| Crystal | Case | Theory | Remark | Result |
|---|---|---|---|---|
| GaAs (001) (clean, c(4x4) beta reconstruction) | reaction PH3(g) → PH2* + H* (dissociative adsorption) at the two atoms of one dimer (bare As and bare As), at the center dimer of a dimer block, 1.28 nm² supercell | r2SCAN+rVV10 | this method missed its lab check on barriers; other bonds change too | backward reaction barrier 0.59 eV |
| a-SiO2 with 4.1 F atoms/nm² | etch step (*O)SiF3 + HF(g) + NH3(g) → *OH + NH3(g) + SiF4(g) (HF breaking the last Si-O back bond, with NH3 as the proton's relay; once the site has reacted with 1 HF), reacting Si initially has nearest neighbors F at 1.56, 1.57 and 1.57 Å and O at 1.61 Å and loses its bond to the one at 1.61 Å, 1.45 nm² cell | HSE06-D3(BJ)//r2SCAN+rVV10 | r2SCAN+rVV10 missed its lab check on barriers; a barrierless path may exist; a higher saddle may lie on the way; one patch of a glass that a learned potential made; one site of one small amorphous model; the saddle covers only a later part of the step; the saddle covers only part of the step; the surface is metastable, as it has a lower form | E_a,rev (from adsorbed products) 0.18 eV |